Computed values

When a H interstitial (H_i) in ordered Hf0.5Zr0.5O2 [Pc] (alloy with ordered site occupancies, in the most stable geometry found along its diffusion pathway) is calculated with r2SCAN meta-GGA (remark: a rival form or path lies close; not checked against measurements), the relaxation volume in charge state +1 with the Fermi level at the valence band maximum is 1.7 Å3 and the Ω_rel for q = +1 with EF at the conduction-band minimum is 3.8 Å3.

When an adlayer of CH3O on Si-terminated CoSi2(111) (1.12 nm² cell) is calculated with rev-vdW-DF2 (remark: lies above a mixture of thinner and denser layers in rev-vdW-DF2), the work function for an areal density of 3.6 adsorbates per nm² is 4.26 eV, the mean net charge per adsorbate from Bader analysis, coverage 3.6 per nm² is -0.79 e, the work function for an areal density of 5.4 adsorbates per nm² is 4.00 eV and the mean net charge per adsorbate from Bader analysis, coverage 5.4 per nm² is -0.79 e.

We ran RPBE on a single Cu adatom on two layers of pseudomorphic Rh on Ru(0001) (remark: not checked against measurements; the program warned about an electronic state; the added element's arrangement is assumed) and found that its adatom migration barrier for hopping in the most favorable direction is 0.099 eV.

When 12.3 N atoms per nm² between two MnP-type NiSi(010) crystals (from bottom to top, no twist between close-packed directions) is calculated with r2SCAN meta-GGA (remark: an idealized interface; a lower structure may exist), the Bader charge per area on the N (positive = electron loss) is -27.8 e/nm².